First-principles data

crystal, system, method, remark, transition-state energy referenced to the reactants at infinite separation [eV], activation barrier relative to the adsorbed state [eV], adsorbed-product state energy with respect to the isolated reactants [eV], "overall reaction energy, separated reactants to separated products [eV]"
amorphous SiO2 film surface with an areal OH density of 4.1/nm², "reaction [C6H5O]* + MoO2Cl2 → Cl* + [C6H5O]MoO2Cl at a full inhibitor layer of phenol (bound by phenol + OH* → C6H5O* + H2O; 4.1 per nm²), A = 1.45 nm² per cell", HSE06-D3(BJ)//r²SCAN+rVV10, not checked against measurements; one patch of a glass that a learned potential made; the slab has a lower form, 1.60, 2.22, 0.40, 1.22